| Crystal | Space group | System | Method | Remark | Result |
|---|---|---|---|---|---|
| IrO3_ads on iridium (211) | - | - | rev-vdW-DF2 | this method missed its lab check on binding energies | harmonic-oscillator adsorption free energy at 10 Pa, 200 °C -3.09 eV; harmonic-oscillator adsorption free energy at 10 Pa, 300 °C -2.81 eV; harmonic-oscillator adsorption free energy at 10 Pa, 400 °C -2.52 eV |
| cubic Nb | Im-3m | substitutional Mn | PBEsol | it's magnetic in only some functionals | on-site magnetic moment of the Mn point defect, component along the net moment of the supercell 1.66 μB |
| amorphous 1:3:2 indium-gallium-zinc oxide | - | Zn atom (bonded to 6 O at 2.02 to 2.33 Å), pristine, quenched model 2 | r²SCAN | such values missed their lab check; a learned potential made the glass | nuclear quadrupole coupling constant C_Q of ⁶⁷Zn 11.1 MHz; quadrupolar asymmetry parameter ηQ 0.42 |
| orthorhombic Pca2_1 Hf0.5Zr0.5O2:Al (6.25% of cation sites) with compensating vacancies on 1.56% and additional uncompensated vacancies on 3.12% of the O sites | - | unstressed, one Hf15Zr15Al2O61 SQS, uniform polarization inversion, SA-type oxygen displacement across the cation planes, Pbcm structure on the path | HSE06 on r2SCAN+rVV10 geometries | not checked against measurements | energy barrier for polarization reversal 169.9 meV per formula unit |
| the reaction CCC* → C2* + C* on Si-terminated NiSi2(111) | - | - | r2SCAN+rVV10//rev-vdW-DF2 | not checked against measurements | reaction energy relative to isolated adsorbed species, without coadsorbate interactions 1.18 eV |
| cubic ZrB12 | Fm-3m | - | rev-vdW-DF2 | - | shortest B-B interatomic distance 1.678 angstrom; shortest B-Zr interatomic distance 2.744 angstrom |
| amorphous 1:1:4 indium-gallium-zinc oxide | - | Ga atom (bonded to 4 O; 3.42 Å from the defect) at an O vacancy (charge +2; the missing O was bonded to 1 In, 1 Ga and 2 Zn; nearest metals Zn at 1.7 Å, Zn at 2.1 Å, Ga at 2.3 Å, In at 2.7 Å and Zn at 3.1 Å) | r²SCAN | not checked against measurements; a learned potential made the glass; without the cell's charged background, about 0.2 eV higher per unit of positive charge; with the core hole its sign may differ | initial-state ΔBE(Ga 1s) vs. the Ga mean in the defect-free film 0.20 eV; initial-state Ga 1s core-level shift (CLS) from the same atom's binding energy in the pristine structure 0.55 eV |
| amorphous Ga2O3 | - | Ga atom (bonded to 4 O; to 5 O without the defect; 3.10 Å from the defect) at interstitial H (charge -1; as a hydroxyl; nearest metals Ga at 2.0 Å, Ga at 2.5 Å, Ga at 2.5 Å, Ga at 3.1 Å and Ga at 3.7 Å) | LAK on r2SCAN geometries | such values missed their lab check; a learned potential made the glass; metals trap two of the electrons, and in HSE06 such forms are almost never as stable as charge +1 | ⁷¹Ga quadrupolar coupling constant C_Q 21.6 MHz |